* FeCoPd4Ni10 (space group C2/m): hybrid DFT (HSE06) (remark: doubtful: it includes the strain energy of another functional's geometry) formation energy referenced to the Immm phases of CoPd2Ni5 and FePd2Ni5 2.246 meV atom⁻¹